First-principles data

Mo3Mn3B8 in Pmm2, (015) surface by r2SCAN meta-GGA -> surface energy 2.23 J/m²